{"formula": "ZnGePAs(11-20) surface", "sg": "R3m", "case": "thickness t = 8.0 Å", "xc": "GGA-PBEsol", "remark": "doubtful: it includes the strain energy of another functional's geometry", "surface energy [J/m²]": 0.57}